Simulation summary

1. an O vacancy near the interface of SiO2 on the polar faces of 4H-SiC, 3.5 Å into the amorphous SiO2 from interface 1, the Si face, (0001), of 4H-SiC against SiO2, total charge 0, reaction: Si-Si + a free H atom → Si• + H-Si, or a bridge of H: RPBE (remark: one path at one site in one model; the products have a lower arrangement; not checked against measurements) energy of the final state relative to the neutral site alone and a free H atom -1.27 eV
2. SiH$_4$* → SiH$_3$* + H* step on a RhSi(011) surface (MnP type, b < a < c) terminated by Si and precovered with 12.6 Si atoms per nm², 1.58 nm² cell: harmonic transition-state theory on rev-vdW-DF2 (remark: this method missed its lab check on clean surfaces' barriers; the search may have missed a lower arrangement of the layer) log10 of the forward rate constant in s⁻¹ (200 °C) 7.6, log10 of the forward rate constant in s⁻¹ (300 °C) 8.2, log10 of the forward rate constant in s⁻¹ (400 °C) 8.7, log10 of the backward rate constant in s⁻¹ (300 °C, per site at unit coverages) 2.7, log10 of the reaction probability per collision from the gas (300 °C) -3.4
3. clean GaN(10-10), Si atom (bonded to 3 Cl and Si, and to N of the surface) of intact adsorbed Si2Cl6, coverage 1.01 per nm²: r²SCAN ΔSCF on r²SCAN+rVV10 geometries (remark: not checked against measurements; partly dissociated, with a bond stretched by over 18%; at best metastable, as a reacted form is lower) core-level Si 2p3/2 binding-energy shift (relative to Si bonded to 3 Cl and Si in gaseous Si2Cl6) -1.42 eV, initial-state part of the Si 2p3/2 shift (relative to Si bonded to 3 Cl and Si in gaseous Si2Cl6) 0.08 eV, final-state (screening) part of the Si 2p3/2 shift (relative to Si bonded to 3 Cl and Si in gaseous Si2Cl6) -1.50 eV
4. amorphous InGaZnO_x (In/Ga/Zn molar ratio 3/2/1), O atom (bonded to 2 Ga and 1 Zn; 2.74 Å from the defect) at an O vacancy (charge +2; the missing O was bonded to 1 In, 1 Ga and 1 Zn; nearest metals Ga at 2.2 Å, In at 2.5 Å, Zn at 2.6 Å, In at 3.1 Å and Ga at 3.5 Å): r2SCAN (remark: such values missed their lab check; a learned potential made the glass; the sign means little, as η is near 1) quadrupole coupling C_Q of ¹⁷O -5.48 MHz, field-gradient asymmetry η 0.94
5. amorphous In-Zn oxide (In:Zn = 1:3), O atom (bonded to 1 In and 3 Zn; 2.41 Å from the defect) at an O vacancy holding two H (charge 0; as two H on metals; the missing O was bonded to 3 In and 1 Zn; nearest metals In at 1.7 Å, Zn at 2.3 Å, In at 2.4 Å, In at 2.7 Å and In at 3.6 Å): LAK on r²SCAN geometries (remark: such values missed their lab check; a learned potential made the glass) quadrupole coupling C_Q of ¹⁷O 3.05 MHz
6. TiN(111) with a complete O monolayer at the would-be N positions and 1/3 ML of H bound to O, surface Ti atom (bonded to 3 O and 3 N, and to C of the adsorbate; 0.9 Å below the adsorbate-free surface's top heavy atom) beside intact adsorbed CF2, coverage 1.08 per nm²: r²SCAN on r²SCAN+rVV10 geometries (remark: an idealized termination; at best metastable, as a reacted form is lower) Bader charge of Ti (ground state) 1.90 e, Bader charge of Ti (with the core hole, counting its charge) 1.52 e
7. dimerized (100) face of Si$_{0.5}$Ge$_{0.5}$, each dimer carrying OH on its silicon atom and H on its germanium atom, with the OH groups zigzagging from side to side along the row, surface Ge atom (bonded to H and 2 Ge, and to C of the adsorbate; 1.4 Å below the adsorbate-free surface's top heavy atom) beside reacted CO (inserted into a surface Ge-Si bond), coverage 0.82 per nm²: HSE06 ΔSCF on r²SCAN+rVV10 geometries (remark: one random arrangement of the alloy; a 3p hole stands in for the 3d one; other products may be lower) core-level Ge 3d5/2 binding energy (from the vacuum level of the adsorbate-free surface, calibrated to one measured line) 33.74 eV, core-level Ge 3d5/2 binding-energy shift (relative to the substrate's own line) 0.32 eV
8. non-crystalline In-Ga oxide of metal composition In:Ga = 1:2, In atom (bonded to 5 O; 3.69 Å from the defect) at an O vacancy holding two H (charge +2; as one H on metal and a hydroxyl; the missing O was bonded to 3 Ga; nearest metals Ga at 2.0 Å, Ga at 2.1 Å, Ga at 2.3 Å, Ga at 2.8 Å and Ga at 3.1 Å): r2SCAN (remark: such values missed their lab check, which had only other elements; a learned potential made the glass) quadrupole coupling C_Q of ¹¹⁵In 114 MHz, field-gradient asymmetry η 0.74
9. Na_i in amorphous Mo$_2$C, relaxed from the largest voids, mean over sites: r2SCAN (remark: this method missed its lab check; a learned potential made the glass; a lower path may be missing; other atoms move most in some hops; single hops understate the barrier to diffusion) barrier of the easiest single hop 2.11 eV, solution energy at the easiest hop's saddle (against bulk Na) 4.88 eV
10. Mo$_3$Si (Pm-3n, No. 223), Fe impurity, rich limits set by the pure elements or spontaneous vacancies, ignoring other compounds: PBEsol on r²SCAN geometries (remark: the same calculation in r2SCAN missed its lab check; this route is in doubt) equilibrium activation energy of diffusion by Mo vacancies, from its most stable site (Mo-rich) 5.05 eV, equilibrium activation energy of diffusion by Mo vacancies, from its most stable site (Si-rich) 3.96 eV
11. monoclinic ZrO$_2$ (P2$_1$/c, No. 14), Mn$_{Zr}$, charge +2, spin 1/2, about C1 symmetry, nucleus: O with 1 Mn at 2.00 Å and 2 Zr at 2.33 to 2.50 Å, 2.0 Å from the atom with the most spin: PBEsol on HSE06 geometries (remark: the ground state is unsure; may be spin-contaminated) isotropic ¹⁷O hyperfine coupling a 27.7 MHz, axial ¹⁷O hyperfine coupling b (A∥ = a + 2b) 72.7 MHz, quadrupole coupling eQVzz/h of ¹⁷O -6.00 MHz, net spin on the atom (in its Voronoi cell) -0.685 electrons
12. protonolysis reaction SiCl$_2$F$_2$(g) + HF(g) → SiClF$_3$(g) + HCl(g): transition-state theory with Eckart tunneling on CCSD(T)//ωB97X-D3(BJ) (remark: the same calculation in ωB97M-V missed its lab check on rates) log10 of the rate constant in cm³ molecule⁻¹ s⁻¹ (100 °C, high-pressure limit) -29.6, log10 of the rate constant in cm³ molecule⁻¹ s⁻¹ (200 °C, high-pressure limit) -26.1, log10 of the rate constant in cm³ molecule⁻¹ s⁻¹ (300 °C, high-pressure limit) -23.8, log10 of the rate constant in cm³ molecule⁻¹ s⁻¹ (400 °C, high-pressure limit) -22.1
13. Ga$_2$O$_3$ in the amorphous phase, Ga atom (bonded to 5 O at 1.87 to 2.16 Å), defect-free, quenched sample 7: LAK on r²SCAN geometries (remark: such values missed their lab check; a learned potential made the glass) quadrupole coupling C_Q of ⁷¹Ga -20.3 MHz
14. Os (P6$_3$/mmc, No. 194), freestanding 1.08-nm-thick (0001)-oriented thin film, 5 atomic layers, with 7.7 O atoms/nm² adsorbed in an ordered layer on the top face, 300 K, current along [11-20]: r2SCAN (remark: not checked against measurements) ballistic conductance per width (Fermi level shifted by -0.2 eV) 14.5 G₀/nm, ballistic conductance per width (Fermi level shifted by -0.1 eV) 14.5 G₀/nm, ballistic conductance per width (Fermi level shifted by +0.1 eV) 15.5 G₀/nm, ballistic conductance per width (Fermi level shifted by +0.2 eV) 16.1 G₀/nm
15. monoclinic HfO$_2$, (Ta$_{Hf}$ + Sc$_{Hf}$) complex, charge +1, spin 1/2, about C1 symmetry, nucleus: O with 3 Hf at 2.04 to 2.18 Å, 2.72 Å from the atom with the most spin: DD-PBE0 on HSE06 geometries (remark: the sign means little, as η is near 1) quadrupole coupling eQVzz/h of ¹⁷O 1.39 MHz
16. polar orthorhombic (Pca21) ZrO2 with Al on 6.25% of the cation sites and Ta on 6.25% of the cation sites, clamped to the polar phase's (001) plane at +2% biaxial strain, in its own lowest orientation, one quasi-random Zr28Al2Ta2O64 cell: r²SCAN+rVV10 (remark: not checked against measurements) energy relative to the monoclinic film 47.9 meV per formula unit
17. β-Si$_3$N$_4$(0001) at surface densities of 6.0 F nm⁻² and 6.0 NH nm⁻², etch step (*N)2(*NH)SiF + HF(g) + HF(g) → (*N)(*NH)SiF2 + *NH + HF(g) (HF breaking the Si-N back bond (to *N), with a second HF as the proton's relay), 1.50 nm² cell: r²SCAN+rVV10 (remark: the product has a lower form) length of the new Si-F bond in the product 1.59 Å, length of the new N-H bond in the product 1.01 Å
18. reaction Ni(CH2CHCH2)(Cp)* → Ni(CH2CHCH2)* + (Cp)* on Ni-terminated δ-Ni2Si(100) (axes b < a < c) precovered with 3.8 Cl per nm², 1.05 nm² cell: r²SCAN+rVV10//rev-vdW-DF2 (remark: the same calculation in rev-vdW-DF2 missed its lab check on clean surfaces' barriers; the layer rearranges into a higher form than its reference, and a lower one may exist; close to its periodic image, so may depend on the cell's size; DFT didn't follow the whole path) activation barrier from the adsorbed reactant 0.53 eV, energy of the transition state relative to the gas-phase reactant -2.20 eV, energy of the transition state less that on the clean surface, both relative to the gas 1.10 eV
19. amorphous InGaZnO_x (In/Ga/Zn molar ratio 3/1/2), In atom (bonded to 7 O; 2.46 Å from the defect) at an O vacancy holding two H (charge +2; as one H on metal and a hydroxyl; the missing O was bonded to 1 In and 2 Zn; nearest metals Zn at 1.9 Å, Zn at 2.0 Å, In at 2.1 Å, In at 3.3 Å and Ga at 3.4 Å): r2SCAN (remark: not checked against measurements; a learned potential made the glass; without the cell's charged background, about 0.2 eV higher per unit of positive charge; with the core hole its sign may differ) initial-state In 1s binding-energy shift (relative to its element's mean in the defect-free film) 0.15 eV, initial-state In 1s binding-energy shift (relative to the same atom without the defect) 0.03 eV
20. Cl-covered Ge(110), reaction Ge2H6(g) + Cl* → GeH3* + GeH3Cl(g) (exchange with a surface group; the two bonds swap partners) at a surface Ge atom, 1.36 nm² cell: rev-vdW-DF2//r²SCAN+rVV10 (remark: not checked against measurements; includes the strain of a crowded layer) adsorption energy before reaction (negative if bound) -0.36 eV, reaction energy (from the separated reactants to the separated products, at the best site found) -0.56 eV
21. La_Hf defect near the interface between amorphous HfO$_2$ and the amorphous InGaZn$_4$O$_7$ beneath it, 0.8 Å into the amorphous HfO2 from interface 1, at a site bonded to 5 O: r2SCAN (remark: one site in one model; a metastable level in HSE06; the same calculation in HSE06 missed its lab check) transition level above valence band of amorphous InGaZn4O7 (0/-1) 0.44 eV
22. NbOI$_2$-structured monolayer NbOF$_2$, relaxed from a polar start: PBEsol (remark: not checked against measurements; another form is lower than the polar one) valence band maximum relative to the vacuum above -6.046 eV, conduction band minimum relative to the vacuum above -5.809 eV
23. the gas-phase dissociation Te(NH2)(NHtBu)⁺ → Te(NH2)⁺ + NHtBu: ωB97M-V//ωB97X-D3(BJ) (remark: not checked against measurements; a ground state's spin is unsure; the ion is at best metastable) dissociation energy at 0 K 3.02 eV
24. surface reaction Si$_2$H$_6$(ads) → 2 SiH$_3$(ads) on Si-terminated C54-TiSi$_2$(111) with 10.3 CH$_3$ per nm² coadsorbed, 1.36 nm² cell: harmonic transition-state theory on RPBE//rev-vdW-DF2 (remark: the surface itself rearranges; the layer rearranges into a lower form than its reference; an adsorbed state may be short-lived; the layer has a lower arrangement that the search missed; the barrier may be too high, as the path starts above the reactants' lowest state; the program warned about an electronic state; counts from the reactant's rearranged layer; the top may be too high, as its layer is in a higher form than the reactant's; may include a further rebuilding of the surface; the barrier may be too low, as DFT didn't follow the whole path; the reactant is unbound in this method, so this means little) log10 of the forward rate constant in s⁻¹ (200 °C) -20.2, log10 of the forward rate constant in s⁻¹ (300 °C) -13.9, log10 of the forward rate constant in s⁻¹ (400 °C) -9.5
25. CH$_3$CHO(a) → CH$_3$CO(a) + H(a) on RuAl(110)-Al/Ru: RPBE//rev-vdW-DF2 activation barrier from the adsorbed reactant 0.01 eV, energy of the transition state relative to the gas-phase reactant -0.53 eV
26. non-crystalline Ga-Zn oxide of metal composition Ga:Zn = 2:1, O atom (neighbours Ga at 1.90 Å (which has 4 O), Ga at 1.94 Å (4 O), Zn at 2.00 Å (4 O); 1.95 Å from the defect) at an O vacancy (charge +2; the missing O was bonded to 2 Ga and 1 Zn; nearest metals Zn at 1.8 Å, Ga at 2.1 Å, Ga at 2.6 Å, Zn at 3.0 Å and Ga at 3.3 Å), 1 eV broadening, energy scale calibrated to ZnO's measured peak: r²SCAN with half a core hole (remark: not checked against measurements; a learned potential made the glass) peak cross-section of the O K-edge absorption (1st of 3 peaks) 1.58 Mb, peak cross-section of the O K-edge absorption (2nd of 3 peaks) 0.92 Mb, peak cross-section of the O K-edge absorption (3rd of 3 peaks) 0.51 Mb
27. a shorted capacitor of wurtzite Al0.86B0.14N (0001) between Rh(111) electrodes, 8 cation planes thick, ordered alloy with zigzag chains of the rarer cation, fcc Rh strained to fit the film, abrupt single-domain model: PBEsol on r²SCAN+rVV10 geometries (remark: not checked against measurements) out-of-plane electric field in the film (negative if it opposes the polarization) -4.7 MV/cm
28. gas-phase ligand exchange NiH(tmeda)Cl + SiH4 → NiH2(tmeda) + SiH3Cl, tmeda: tetramethylethylenediamine: ωB97X-D3(BJ) (remark: a ground state's spin is unsure) Ni-Cl distance (reacting bond in the first reactant) 2.23 Å, Ni-Cl Mayer bond order (reacting bond in the first reactant) 0.76, Hirshfeld charge on the Ni in the first reactant 0.18 e
29. h-BN, (N$_{B}$ + C$_{B}$) complex, at the measured lattice, charge -1: r2SCAN Bader charge of N (one atom 1.2 Å from the defect's centre) -1.63 e, Bader charge of N (one atom 1.5 Å from the defect's centre) -0.29 e, Bader charge of N (one atom 1.8 Å from the defect's centre) -1.58 e, Bader charge of N (one atom 1.9 Å from the defect's centre) -1.86 e, Bader charge of B (one atom 2.0 Å from the defect's centre) 2.15 e, Bader charge of B (one atom 2.2 Å from the defect's centre) 2.22 e
30. clean NiAl(110) surface, ordered monolayer of the sulfonic acid C4H10O3S (R-SO3H → RSO3* + ½ H2, R = butyl): BEEF-vdW on rev-vdW-DF2 geometries (remark: not checked against measurements; a small difference, which magnifies errors) reaction energy per added molecule (on going from 3.46 to 4.33 per nm², negative if favourable) -1.7 eV
31. V2N (P-31m), Sn migration by the interstitial mechanism: r2SCAN Bader charge of Sn (in the lowest state) -0.89 e, magnetic moment of Sn (in the lowest state) 0 μB, relaxation volume (in the lowest state) 24.5 Å³, shortest Sn-V distance (in the lowest state) 2.38 Å
32. 2H-AlN, (H$_{i}$ + Li$_{Al}$) complex, charge +1, spin 1, about Cs symmetry, nucleus: N with 3 Al at 1.85 to 1.86 Å and 1 Li at 1.90 Å, 3.37 Å from the atom with the most spin: DD-PBE0 on HSE06 geometries (remark: the ground state is unsure) isotropic ¹⁴N hyperfine coupling a 1.64 MHz, axial ¹⁴N hyperfine coupling b (A∥ = a + 2b) 1.04 MHz, quadrupole coupling eQVzz/h of ¹⁴N -0.20 MHz, net spin on the atom (in its Voronoi cell) 0.059 electrons